Task: estimate the r2SCAN result for an In atom (neighbours O at 2.04, 2.09, 2.13, 2.14 and 2.18 Å; nearest metal Ga at 2.94 Å; 4.82 Å from the defect) at an O vacancy holding one H (charge 0; as H on metal; the missing O was bonded to 2 In and 1 Ga; nearest metals Ga at 2.0 Å, In at 2.0 Å, In at 2.1 Å, In at 3.7 Å and Ga at 3.7 Å) in amorphous In-Ga oxide (In:Ga = 1:1) (remark: a learned potential made the glass; it may ionize in a larger cell; this form is never the stable one in HSE06).
Answer: s-orbital spin population in the atom's PAW sphere 0.004 electrons, p-orbital spin population in the atom's PAW sphere 0.001 electrons and net spin of d character in the atom's projector augmented-wave sphere 0.000 electrons

Q: What does r2SCAN give for Al2Cu (I4/mcm, No. 140) (C16 structure, (011)[11-1] shear, all other stress components relaxed)?
A: The minimum acoustic wave modulus ρv_min² (21% shear strain) is 16.4 GPa.

Task: estimate the r2SCAN result for an O atom (neighbours Zn at 1.90 Å (which has 4 O), Zn at 1.96 Å (4 O), Zn at 2.01 Å (3 O), Zn at 2.06 Å (5 O); 3.57 Å from the defect) at an O vacancy holding one H (charge -1; as H on metal; the missing O was bonded to 1 Ga and 3 Zn; nearest metals Zn at 1.8 Å, Zn at 1.9 Å, Zn at 1.9 Å, Ga at 2.3 Å and Zn at 3.2 Å) in amorphous GaZnO_x (Ga/Zn = 1/2) (remark: not checked against measurements; a learned potential made the glass; metals trap two of the electrons, and in HSE06 such forms are almost never as stable as charge +1; without the cell's charged background, about 0.2 eV higher per unit of positive charge; with the core hole its sign may differ).
Answer: initial-state O 1s core-level shift (CLS) from the mean O binding energy in the defect-free film -0.54 eV and initial-state O 1s core-level shift (CLS) from the same atom's binding energy in the pristine structure -0.54 eV

Task: estimate the ωB97M-V/C-PCM//B3LYP-D4 result for aqueous Ta-O scission with F⁻ as the etching species (TaO(OH)2-OTaO(OH)2 cluster for Ta2O5) (microsolvated by 3 extra waters, 1 mol/L etchant, metal binds the entering ligand first) (remark: this method missed its lab check; the metal has fewer neighbors than in many solids, so may react far more easily than its film; the metal may hold too few waters; ωB97M-V's barriers on metals are below measured ones; forms with a further bridge, which can be much lower, were left out).
Answer: ΔG‡ at 25 °C (maximum rise in G from the reactants or any prior minimum) 75.2 kJ/mol and decadic logarithm of the Eyring–Polanyi rate per bond in s⁻¹ at 25 °C with etchant at 1 mol dm⁻³ -0.4

Q: What does PBEsol on r2SCAN geometries give for vacancy-mediated migration of Cr in HfB2 (P6/mmm, No. 191) (substitutional on the Hf site, paired with V_Hf)?
A: The m_Cr, lowest-energy state is 1.10 μ_B.

Q: What does rev-vdW-DF2 give for N(CH3)2-precovered Mo(110) (4.5 N(CH3)2 per nm²) with adsorbed CH3CH2OH (supercell area of 1.12 nm²) (remark: this method missed its lab check on clean surfaces; the layer rearranges into a higher form than its reference, and a lower one may exist; it binds differently on the clean surface)?
A: The weakening of adsorption relative to the clean surface (positive if weaker) is 0.60 eV.

Task: estimate the HSE06-D3//r2SCAN+rVV10 result for ZrCp(NMe2)3 adsorbed on α-cristobalite SiO2(101) with 4.9 F per nm² (associative (non-dissociative) adsorption at 0.61 nm⁻²) (remark: not checked against measurements; at best metastable, as a reacted form is lower in r2SCAN+rVV10).
Answer: adsorption energy (negative if bound) -0.68 eV

Task: estimate the r2SCAN result for a Zn atom (bonded to 4 O; 2.62 Å from the defect) at interstitial H (charge -1; as a hydroxyl; nearest metals Ga at 2.4 Å, In at 2.5 Å, Ga at 2.5 Å, Zn at 2.6 Å and Zn at 2.6 Å) in a-In–Ga–Zn–O with cation ratio In:Ga:Zn = 5:1:6 (remark: not checked against measurements; a learned potential made the glass; it may ionize in a larger cell; metals trap two of the electrons, and in HSE06 such forms are almost never as stable as charge +1; includes a lasting rearrangement of the glass; without the cell's charged background, about 0.2 eV higher per unit of positive charge; with the core hole its sign may differ).
Answer: initial-state Zn 1s core-level shift (CLS) from the mean Zn binding energy in the defect-free film 0.04 eV and initial-state Zn 1s core-level shift (CLS) from the same atom's binding energy in the pristine structure 0.10 eV

Q: What does PBEsol at r2SCAN's lattice give for the In-F pair (In_Ga–F_i) in GaN (charge -1, Cs symmetry, local vibrational mode: the 3rd highest of 7 found about its light atoms, mostly of atoms other than the defect's F) (remark: further local modes may be missing)?
A: The harmonic vibrational frequency is 769 cm⁻¹.

Q: What does HSE06 ΔSCF on r2SCAN geometries give for a metal with a share of the trapped electrons at an O vacancy (charge 0) in a-In–Ga–Zn–O with cation ratio In:Ga:Zn = 2:1:3 (remark: not checked against measurements; a learned potential made the glass; some sites may ionize in a larger cell)?
A: The mean Ga 2p core-level binding-energy shift over 7 Ga sites (relative to the Ga mean in the defect-free film) is -0.67 eV, the minimum Ga 2p core-level binding-energy shift over 7 Ga sites (relative to the Ga mean in the defect-free film) is -1.41 eV, the highest Ga 2p core-level shift among 7 Ga sites, relative to the mean Ga 2p binding energy of the defect-free film is -0.41 eV and the site-to-site variation (1σ) in the Ga 2p core-level shift across the 7 sites where the atom in question is Ga is 0.34 eV.

Q: What does DD-r2SCAN give for Ti on In's site next to a vacancy of In in bixbyite In2O3 (Ia-3) (on the In site with 6 O neighbours at a mean 2.18 Å and the In site with 6 O neighbours at a mean 2.19 Å, net spin 1 μB at charge +1 and 0 μB at charge 0) (remark: one charge is never the lowest (negative U); the host also self-traps holes; from an extrapolated curve; such barriers missed their lab check, and real ones can be far lower)?
A: The classical thermal barrier for hole capture from the 1D configuration-coordinate model, starting charge state 0 is 0.13 eV.

Task: estimate the RPBE//rev-vdW-DF2 result for *SiIN(CH3)2 → *SiN(CH3)2 + *I on Mo5Si3(110) (Si-terminated) (remark: not checked against measurements).
Answer: reaction energy for separately adsorbed reactants and products -0.88 eV

Task: estimate the rev-vdW-DF2 result for the P adatom on the Si-terminated Mo3Si(110) surface (phosphorus in the energetically favored site, area density 1.5 nm⁻²).
Answer: P vib. freq. (fixed host, min. of 3 modes) 85 cm⁻¹, P vibrational frequency (second highest of three modes, frozen lattice) 188 cm⁻¹ and P vibrational frequency (highest of three modes, frozen lattice) 316 cm⁻¹

Task: estimate the HSEsol result for the Be-Sc pair (Be_Si–Sc_Si) in 4H-SiC (P63mc, No. 186) (energetically preferred configuration in each charge state) (remark: not checked against measurements).
Answer: lowest principal value of the elastic dipole tensor for q = -2, EF = E_VBM (positive = expansive) 7.7 eV, middle principal elastic dipole moment at charge -2, Fermi level at VBM (sign convention: positive expands the crystal) 12.3 eV and most positive principal value of the elastic dipole tensor for charge state -2, Fermi level pinned at the VBM (positive for an expansive defect) 13.0 eV

Task: estimate the rev-vdW-DF2 result for dissociation of adsorbed CH3CH into CH3C* and H* on Al-terminated ZrAl3(110) (D0₂₃ structure) (remark: this method missed its lab check).
Answer: activation barrier relative to the adsorbed reactant 1.13 eV

Q: What does rev-vdW-DF2 on r2SCAN+rVV10 geometries give for the reaction Si-O + H2 → Si-H + H-O of one molecule with one Si-O bond in amorphous Al2SiO5 (lowest found in a search over such bonds) (remark: barely checked against measurements; a learned potential made the glass; probably about 0.2 eV too low, to judge by coupled cluster on molecules; the search is unsure in glasses with a metal; the attacked bond doesn't fully break)?
A: The energy of the transition state with respect to the separated reactants (free molecule and glass) is 1.26 eV.

Task: estimate the RPBE on r2SCAN+rVV10 geometries result for single Hf atom on S-deficient freestanding monolayer 1T-HfS2, with a closest pair of S atoms removed from the top and bottom surfaces (remark: the same calculation in r2SCAN+rVV10 missed its lab check; a site away from the opening is lower).
Answer: depth of the deepest binding site below the free-atom energy (positive if bound) 4.81 eV and energy relative to an adatom on the pristine sheet at its deepest site -0.62 eV

Q: What does DD-RSH-CAM give for Mg on Mo's site in 2H-MoTe2 (P63/mmc) (remark: this charge state isn't settled)?
A: The dNN(Mg–Te) at q = -3 is 2.80 Å and the Mg off-site displacement, q = -3 is 0.10 Å.

Q: What does r2SCAN+rVV10 give for cubic zinc-blende AlN with 12.5% of the cations substituted by Sr and 12.5% by Ge (zero stress, one Al36Sr6Ge6N48 special quasirandom structure (SQS))?
A: The average effective coordination number of N is 3.5 and the average bond distance of N to its bonded neighbors is 1.905 Å.

Q: What does HSE06 on r2SCAN+rVV10 geometries give for Pca2₁ ZrO2 with an uncompensated oxygen-vacancy concentration of 3.12% of the O sublattice (sharing the in-plane lattice of the polar phase's (001) film at +2% biaxial strain, in the orientation where its own energy is lowest, Zr32O62 computational cell) (remark: not checked against measurements)?
A: The total energy difference with respect to the Pca2_1 ferroelectric film is -8.3 meV per formula unit.

Q: What does r2SCAN give for wurtzite AlN with 25% Ca and 25% Sn on the cation sublattice (cell and ions relaxed to zero stress, one Al24Ca12Sn12N48 SQS cell, single ferroelectric domain) (remark: not checked against measurements)?
A: The piezoelectric stress coefficient e33 is 1.54 C/m2, the piezoelectric stress coefficient e31 is -0.60 C/m2, the piezoelectric stress coefficient e15 is -0.36 C/m2 and the effective e31 of a clamped film is -1.29 C/m2.

Q: What does r2SCAN+rVV10//rev-vdW-DF2 give for the reaction CH2CHCHC* → CHCHCHC* + H* on Mo/Si-terminated tetragonal MoSi2(110) (remark: not checked against measurements)?
A: The reaction energy for separately adsorbed reactants and products is 0.14 eV.

Q: What does ωB97X-D3(BJ) give for the reactant complex of the gas-phase protolysis Ir(cod)Cp + HCl → Ir(cod)Cl + CpH (singlet; cod: 1,5-cyclooctadiene)?
A: The entropy minus the summed entropies of the isolated reactants, all at 1 bar and 298 K is -138.1 J/(mol K) and the q_Hirshfeld (first reactant fragment) is 0.05 e.

Task: estimate the HSE06 result for the Zn-Li pair (Zn_Ga–Li_i) in β-Ga2O3 (charge +2, spin 1, on the Ga site with 4 O at a mean 1.84 Å, about Cs symmetry, nucleus: Ga with 6 O at 1.92 to 2.06 Å, 2.02 Å from the atom with the most spin, mean of 2 alike).
Answer: ⁶⁹Ga nuclear quadrupole coupling eQV_zz/h 12.1 MHz, ηQ 0.41, atomic spin population (Voronoi partitioning) -0.006 electrons, s-orbital spin population in the atom's PAW sphere -0.003 electrons and p-orbital spin population in the atom's PAW sphere -0.006 electrons

Q: What does HSE06 at r2SCAN's lattice give for the Al-Hf pair (Al_Y–Hf_Y) in bixbyite Y2O3 (charge -1, C1 symmetry, local vibrational mode: the 2nd highest of 2 found about its light atoms, mainly a stretch of O-Al) (remark: its lab check passed, but had no case like this)?
A: The harmonic vibrational frequency is 682 cm⁻¹.

Task: estimate the RPBE on r2SCAN geometries result for La at a substitutional site in W (Im-3m, No. 229) (remark: not checked against measurements; may not be converged with the cell's size).
Answer: dissolution energy of La, referenced to bulk La 4.17 eV

Q: What does r2SCAN give for near-interface W_Si in the SiO2/Si3N4 system (site in the amorphous SiO2 film, 1.2 Å off interface 2, bonds to 1 nitrogen and 3 oxygen) (remark: one site in one model; the same calculation in HSE06 missed its lab check)?
A: The defect level (+1/0) above EV of a-Si3N4 is 1.25 eV.

Q: What does r2SCAN+rVV10//rev-vdW-DF2 give for Pt(111): cyclo[CH2CH2CH2CH2CH2CH]* → cyclo[CH2CH2CH2CH2CHCH]* + H* (remark: not checked against measurements)?
A: The reaction energy for separately adsorbed reactants and products is -0.26 eV.

Task: estimate the HSE06 on r2SCAN+rVV10 geometries result for a bilayer of MoSiGeN4 (N-Ge-N-Mo-N-Si-N from the bottom) on WSi2N4 in AbBcBbA CbBaBbC stacking (stacking listed bottom to top, anions in uppercase, layers strained to a common in-plane lattice constant) (remark: not checked against measurements).
Answer: zone-center VBM energy with the top-side vacuum level set to zero -4.894 eV, share of the VBM partial charge density in layer 1 from the bottom 99 %, share of the VBM partial charge density in layer 2 from the bottom 1 %, CB edge position (K point) vs. top vacuum level -3.635 eV, wavefunction weight on layer 1 from the bottom at the conduction band edge Ec 0.00 % and wavefunction weight on layer 2 from the bottom at the conduction band edge Ec 100 %

Q: What does ωB97X-D3(BJ) give for the transition state for conversion of SiCl(OH)3 and H2O into Si(OH)4 and HCl by homogeneous vapor-phase protonolysis (singlet pathway)?
A: The forming H–Cl bond length is 2.13 Å and the H–Cl Mayer bond order (forming bond) is 0.12.

Task: estimate the r2SCAN molecular dynamics result for one impact of a neutral 50 eV Ar atom on dimerized Si0.5Ge0.5(100) (2×1) with one Cl adsorbed on every dimer atom (projectile launched perpendicular to the surface, aimed to miss chlorine at height 1.9 Å by 1.58 Å and silicon at depth 2.5 Å by 1.82 Å, 0 K substrate, negative depths lie above the highest host atom) (remark: one trajectory, not a mean).
Answer: potential energy change ΔV at 0.8 fs along the trajectory -0.02 eV, potential energy change ΔV at 5 fs along the trajectory 0.04 eV, potential energy change ΔV at 9.2 fs along the trajectory 0.65 eV, potential energy change ΔV at 13.5 fs along the trajectory 3.31 eV, potential energy change ΔV at 17.9 fs along the trajectory 8.18 eV and potential energy change ΔV at 22.6 fs along the trajectory 8.95 eV

Q: What does r2SCAN+rVV10 give for the etch step (*Si)3Si• + XeF2(g) → (*Si)3SiF + XeF(g) (the dangling bond taking F from XeF2) on slab of Si(111) whose top-layer atoms are each capped with one H (cell area 1.15 nm²) (remark: not checked against measurements; other bonds change too)?
A: The ΔE (separated reactants → separated products) is -3.27 eV and the desorption energy of the gas-phase product is 2.74 eV.